Calculated properties

Bi2Ge3O9 in P6_3/m, hexagonal
functional: r2SCAN with independent particles and HSE06's gap, where absorption reaches 1 per μm
remark: 0.68 eV above the gap
photon energy at which the absorption coefficient reaches 1 μm⁻¹: 5.36 eV